Calculated properties

monoclinic Co₈Pd₃ in C2/m, No. 12 | GGA-PBEsol | average nearest-neighbor distance at the 12-coordinate Pd site: 2.552 angstrom
monoclinic Co₄Pd₅Ni in P2/m, No. 10 | GGA-PBEsol | average nearest-neighbor distance at the 12-coordinate Pd site: 2.617 angstrom
monoclinic Ni₇PdAl₄ in Pm, No. 6 | r²SCAN | average nearest-neighbor distance at the 12-coordinate Pd site: 2.591 angstrom
monoclinic Fe₂CoPd₃ in P2/m, No. 10 | r²SCAN | average nearest-neighbor distance at the 12-coordinate Pd site: 2.679 angstrom
MnCoPd2Ni2 in P2/m | GGA-PBEsol | average nearest-neighbor distance at the 12-coordinate Pd site: 2.609 angstrom
monoclinic PdFe₈Pt₃ in P2/m, No. 10 | GGA-PBEsol | average nearest-neighbor distance at the 12-coordinate Pd site: 2.635 angstrom
PdAg in P21/m | GGA-PBEsol | average nearest-neighbor distance at the 12-coordinate Pd site: 2.800 angstrom
monoclinic MoPd₃Ni in C2/c, No. 15 | r²SCAN | average nearest-neighbor distance at the 12-coordinate Pd site: 2.714 angstrom